| Crystal | System | Method | Remark | Frozen-fragment dissociation energy for loss of neutral SiH [eV] |
|---|---|---|---|---|
| H-terminated Si(110) (one H per surface Si atom) | recoil ejection of SiH from the surface, kick 25° from the outward normal at a random open azimuth to the group SiH as a whole, which has 3 Si-Si bonds to the surface and whose Si lies 1.22 Å below the highest atom, 1.25 nm² cell at 0 K | r²SCAN+rVV10 on r²SCAN geometries | the same calculation in r2SCAN missed its lab check on differences between elements' cohesive energies | 7.47 |